Simulation summary

rev-vdW-DF2 run on adlayer of EtCp on Al-terminated Ni2Al3(10-11), A = 1.93 nm² (remark: not checked against measurements; a forced packing, past saturation) finished: integral formation energy per adsorbate at 4.7 nm⁻², CH4(g)/H2(g) references = 6.50 eV
RPBE//rev-vdW-DF2 run on an adlayer of iPr-amd on Al/Cu-terminated θ-CuAl2(101), 1.88 nm² cell, iPr-amd: N,N'-diisopropylacetamidinate (remark: not checked against measurements; the surface itself rearranges) finished: average formation energy per adsorbate at a coverage of 2.1 nm⁻², relative to gas-phase CH4, NH3 and H2 = 9.38 eV
RPBE//rev-vdW-DF2 run on CH adlayer on the Al-terminated NiAl (100) facet, A = 1.0 nm² (remark: not checked against measurements; lies above a mixture of thinner and denser layers in rev-vdW-DF2) finished: integral formation energy per adsorbate at 6.0 nm⁻², CH4(g)/H2(g) references = 1.46 eV